Calculated properties

formula & space group & system & method & remark & result \\
\hline
ScIrCoSn (110) surface & F-43m & 4.4 Å thick film & HSE06 & doubtful: it includes the strain energy of another functional's geometry & surface energy per unit area 1.6 J m-2 \\
Sc2Zn3Si & Fmmm & neutral Sc vacancy (next to 2 Sc, 2 Si and 10 Zn), 36-atom cell & SG4 & - & DOS within ~0.4 eV of E_F 0.533 states/eV per atom \\
Au8Sb & - & (110) film, about 13 Å thick, with Pd for the outermost Au & r2SCAN & - & vacuum work function 4.7 eV \\
MnFe5Co6 & Immm & neutral interstitial B, calculated in a cell of 24 atoms & r2SCAN & - & largest atomic shift in the host crystal 0.308 angstrom \\
Rb2PdH4 & I4/mmm & - & PET-OMAD-S (machine-learned potential) & - & G_VRH 7.77 GPa; Hill-averaged Young's modulus 19.59 GPa; elastic modulus C11 21.96 GPa; elastic modulus C12 10.17 GPa; elastic modulus C13 6.93 GPa; elastic modulus C33 31.84 GPa \\
Hf3TaS7Se & P3m1 & substitutional Br impurity at the S site (site 4 of 7), 1/28 substitution & rVV10 & doubtful: the average over energy may be far from the value at the Fermi level itself, and can even change the other way & DOS within ~0.4 eV of E_F 0.188 states/eV per atom \\
Fe6IrPtAl8 & I4/mmm & - & PBEsol+DMFT & - & largest lasting magnetic moment of any d shell in the paramagnetic regime 0.659 μB; largest instantaneous d-shell magnetic moment 1.744 μB; quasiparticle mass enhancement factor m*/m_b 1.642 \\
ordered In2Se0.75S0.25 & Cm & - & r2SCAN & - & DOS within ~0.4 eV of E_F 0.242 states/eV per atom; highest zone-center phonon frequency of the computed cell 161.8 1/cm; mixing energy relative to In2Se and In2S in the Cmcm structure 2.585 meV per atom \\
Au5Ag & Cmmm & - & SOGGA & - & calculated bandgap energy 0.0 eV \\
Ca3Ag3PSb2 & P-62m & - & r2SCAN & - & volume per atom 23 Å3/atom \\
CdSnBi2 & I-42d & - & BEEF-vdW & - & DOS within ~0.4 eV of E_F 0.171 states/eV per atom \\
Nb4V2Mo3 (10-10) surface & P-3m1 & 7.8 Å thick film & r2SCAN & - & vacuum work function 3.8 eV \\